{"formula": "Co2Al5", "sg": "R-3m", "xc": "BEEF-vdW", "net magnetic moment μ [μ_B/atom]": 0.18}
{"formula": "Ba2SnBi2", "sg": "P4/mbm", "case": "(100) surface plane, 21.0 Å film", "xc": "DFT-LDA", "work function [eV]": 3.15}
{"formula": "TiRhZn", "sg": "P-3m1", "case": "Nb substituting for Ti, 1 in 12", "xc": "DFT-LDA", "electronic DOS in a window of about ±0.4 eV centered on the Fermi energy [states/eV per atom]": 0.605}
{"formula": "Ta3Mo5", "sg": "R3m", "case": "v_Ta^{×} defect (next to 4 Mo and 4 Ta), 32-atom cell, Ta-rich", "xc": "SG4", "E_form [eV]": 3.62}
{"formula": "Cu3Au-type CrPt3", "xc": "r²SCAN", "net magnetic moment μ [μ_B/atom]": 0.75, "experiment": "saturation moment per atom 0.545 μB (Cu3Au type, 0 K, ordered state)"}
{"formula": "Al3Ga2NP4", "sg": "P1", "xc": "GGA-PBEsol", "remark": "doubtful", "hole eff. mass (directional harmonic avg.) [m0]": 0.383}
{"formula": "Nb2CoAl3", "sg": "P63/mmc", "case": "(10-10) surface plane, 8.9 Å film", "xc": "SevenNet-l3i5 (machine-learned potential)", "surface energy σ [J/m2]": 1.71}
{"formula": "SrMgGa4", "sg": "P-6m2", "case": "(11-20) surface plane, 11.0 Å film", "xc": "r²SCAN", "average nearest-neighbor distance [Å]": 2.739, "film thickness t from the outermost nuclear positions [Å]": 9.082, "minimum interatomic distance [Å]": 2.570}
{"formula": "CoAl3", "sg": "P63/mmc", "case": "(0001) surface, 7.5 Å film", "xc": "rVV10", "remark": "doubtful: it includes the strain energy of another functional's geometry", "surface energy σ [J/m2]": 1.62}
{"formula": "SrMgLaIn", "sg": "F-43m", "case": "(110) surface plane, 5.6 Å film", "xc": "r2SCAN+rVV10", "work function [eV]": 2.75}
{"formula": "Hg2Zn5Se7", "sg": "Imm2", "xc": "HSE12", "computed widest gap in the density of states around EF [eV]": 1.729, "computed energy of the lowest unoccupied state relative to the highest occupied state [eV]": 1.729}
{"formula": "CaRu2GeAs", "sg": "I4mm", "xc": "vdW-DF3-opt2", "electronic DOS in a window of about ±0.2 eV centered on the Fermi energy [states/eV per atom]": 0.544}
{"formula": "Cd7SSe2Te4", "sg": "Cm", "case": "Mn_Cd defect (site 4 of 7), 1 in 14", "xc": "GGA-PBEsol", "computed widest gap in the density of states around EF [eV]": 0.396, "computed energy of the lowest unoccupied state relative to the highest occupied state [eV]": 0.396}
{"formula": "Ca6Pd5Ag", "sg": "Cmmm", "case": "(010) surface, 22.3 Å film", "xc": "r2SCAN+SOC", "remark": "doubtful", "electronic DOS in a window of about ±0.2 eV centered on the Fermi energy [states/eV per atom]": 0.280}
{"formula": "CeNi2P2", "sg": "I4/mmm", "xc": "r²SCAN", "lattice parameter along the a axis [Å]": 3.933, "c [Å]": 9.350}
{"formula": "GaAl3N4", "sg": "P-4m2", "case": "neutral Al vacancy (site 2 of 2), 32-atom cell, from the pure elements", "xc": "r²SCAN", "E_form [eV]": 8.90}